First-principles data

When the (010) surface of LaYIrGa in Amm2 (8.3 Å film) is calculated with BLYP, the density of states within about 0.2 eV of the Fermi level is 0.853 states/eV per atom.
We ran BEEF-vdW on a sheet of SnTiNb2S8 in C2, no. 5 (1 layer thick) and found that its density of states within about 0.2 eV of the Fermi level is 0.387 states/eV per atom.
When the (100) surface of SrScP in P4/nmm (4.2 Å film) is calculated with r2SCAN, the density of states within about 0.2 eV of the Fermi level is 1.054 states/eV per atom.
When the (10-11) surface of In6Al7 in R-3m (9.5 Å film) is calculated with PBEsol, the density of states within about 0.2 eV of the Fermi level is 0.432 states/eV per atom.
When the (110) surface of Ni5CuAl4 in P4/mmm, no. 123 (8.1 Å thin film) is calculated with PBEsol (remark: doubtful), the density of states within about 0.2 eV of the Fermi level is 0.534 states/eV per atom.
We ran TASK on Mg3Pt7 in C2/m, no. 12 and found that its density of states within about 0.2 eV of the Fermi level is 0.573 states/eV per atom.
When a (100) film of BaPd2Sb2 (thickness ~7 Å, Cu replacing the outermost Pd atoms) is calculated with PBEsol (remark: doubtful), the density of states within about 0.2 eV of the Fermi level is 0.499 states/eV per atom.
We ran vdW-DF-cx on Y2Ni2Ga in Immm, no. 71 and found that its density of states within about 0.2 eV of the Fermi level is 0.730 states/eV per atom.
We ran r2SCAN on Ag7Cu2 in P-1, no. 2 and found that its density of states within about 0.2 eV of the Fermi level is 0.245 states/eV per atom.
We ran HISS on Fe2CoPtB2 in Fmm2, no. 42 (remark: doubtful: the run may have ended in a false, metastable or unconverged electronic or spin state) and found that its density of states within about 0.2 eV of the Fermi level is 0.230 states/eV per atom, its spin polarisation near the Fermi level is -35.03 % and its largest spin moment on one atom is 2.853 μB.
When the (110) surface of rock-salt tin monoarsenide (8.1 Å thin film) is calculated with PBEsol (remark: doubtful), the density of states within about 0.2 eV of the Fermi level is 0.545 states/eV per atom.
We ran r2SCAN on the (010) surface of YIr2B2 in Fddd, no. 70 (9.2 Å thin film) and found that its density of states within about 0.2 eV of the Fermi level is 0.396 states/eV per atom.
We ran vdW-DF2 on the (11-20) surface of HfNbWC3 in P3m1, no. 156 (7.9 Å thin film) and found that its density of states within about 0.2 eV of the Fermi level is 0.400 states/eV per atom.
We ran r2SCAN on the (11-20) surface of LaScPt2Ge2 in P-3m1, no. 164 (8.7 Å thin film) and found that its density of states within about 0.2 eV of the Fermi level is 0.480 states/eV per atom.
We ran r2SCAN on the (11-20) surface of Hf4InGaN2 in P-6m2, no. 187 (4.8 Å thin film) and found that its density of states within about 0.2 eV of the Fermi level is 0.581 states/eV per atom.
When the (100) surface of FePt2Ga in I4/mmm (3.9 Å film) is calculated with HSE06, the density of states within about 0.2 eV of the Fermi level is 0.409 states/eV per atom.